Computed values

1. Y₃Ir₂CuAl₃ (space group P-62m): HSE06 calculated energy gap 0.00 eV